Simulation summary

Pd₄AuCuSn₂ [Amm2, No. 38]
functional: WC
D(E) averaged from about 0.2 eV below to about 0.2 eV above E_F: 0.454 states/eV per atom